{"compound": "Eu2YGe3Si2", "space_group": "Fdd2", "method": "PBE+U", "ΔEf [eV atom⁻¹]": -0.50}